According to LAK on r2SCAN geometries, an H atom (neighbours In at 1.88 Å (which has 5 O), Ga at 1.95 Å (4 O); nearest O at 2.49 and 2.55 Å) at interstitial H (charge -1; as H on metal; nearest metals In at 1.9 Å, Ga at 2.0 Å, Zn at 2.6 Å, Ga at 3.1 Å and Zn at 3.4 Å) in glassy InGaZnO4 (remark: such values missed their lab check, which had only other elements; a learned potential made the glass; usually not the lowest form at this charge) has a quadrupolar coupling C_Q(²H) of 0.036 MHz and a quadrupolar asymmetry parameter η_Q of 0.72.

At the RPBE//rev-vdW-DF2 level, the reaction TiF* → Ti* + F* on Si-terminated C49-TiSi2(021) (axes a < c < b) (remark: the top lies below the separated reactants or products) shows a forward activation barrier from the adsorbed reactant of 1.04 eV.